compound, system, method, remark, "E_slab+ads − E_slab − E_ads,free [eV]"
CoCp(CO)2 adsorbed on α-cristobalite SiO2(101) with 2.4 OSiMe3 and 2.4 OH per nm², "coverage 0.61 per nm², intact", r2SCAN+rVV10, not checked against measurements; one of several forms of this termination, -0.59